First-principles data

| Formula | Symmetry | Case | Functional | Remark | Result |
|---|---|---|---|---|---|
| GaZr2B | R-3m | +1% biaxial strain in the (11-20) plane | r2SCAN+SOC | - | density of states within about 0.2 eV of the Fermi level 0.453 states/eV per atom; mean Fermi velocity 4.776 10⁵ m/s; energy relative to the unstrained cell 2.404 meV/atom; mean in-plane stress, positive in tension 2.083 GPa |
| YNaTlCsCl6 | F-43m | - | optB88-vdW | - | calculated band gap 4.23 eV |
| Hf2Pt3Cu3 | Pmmm | at 6 GPa | LDA | - | density of states within about 0.2 eV of the Fermi level 0.694 states/eV per atom |
| BaCdGeS4 | P21/m | - | PET-OMAD-S (machine-learned potential) | - | energy of formation -0.95 eV/atom |
| Sc4PTeSeS | P2/m | - | PET-OMAD-S (machine-learned potential) | - | lowest optical phonon at the zone centre (negative if imaginary) 95.75 cm⁻¹ |
| Zn2PbCs2S4 | C2/m | -0.8% biaxial strain in the (001) plane | SCAN | - | mean electron mass 0.50 m_e |
| InAg2F5 | Cmcm | +1% biaxial strain in the (010) plane, other dimensions held | GW (G0W0 from HSE06) | - | calculated smallest direct gap 4.779 eV |
| Al2CuRuCo | P4mm | +5.4% shear strain between [001] and [100] | SCAN+rVV10 | - | density of states within about 0.2 eV of the Fermi level 0.652 states/eV per atom |
| PtTiSi | P6_3mc | - | PBEsol | - | bulk modulus 177 GPa |
| lithium thioantimonate | I4/mmm | at 3 GPa | r2SCAN | - | lattice constant a 5.142 Å; lattice constant c 10.09 Å; density 3.372 g/cm³; mean distance to the nearest neighbour 2.481 Å; shortest distance from Li to its first shell of neighbours 2.522 Å; longest distance from Li to its first shell of neighbours 2.647 Å |
| BaSF | C2/m | - | PBEsol | doubtful | hole mass (harmonic mean over directions) 2.354 m_e |
| ordered SnS0.25Se0.5Te0.25 | P4/mmm | - | PET-MAD-S 1.6 (machine-learned potential) | - | lowest optical phonon at the zone centre (negative if imaginary) -111.5 cm⁻¹ |
| NbS | Fm-3m | - | HSEsol | doubtful: it includes the strain energy of another functional's geometry | energy relative to the NiAs type structure 569.2 meV/atom |
| Fe3Pt4Si | I4/mmm | on the lattice of Fe3Co4Si | PBEsol | - | net moment 0.95 μB/atom |
| Zn3Au4Zr2 | C2/m | - | LDA | - | density of states within about 0.2 eV of the Fermi level 0.448 states/eV per atom |
| GaIn2Ti9N3 | P-3m1 | - | PET-OMat-S (machine-learned potential) | - | volume 14.5 Å³/atom |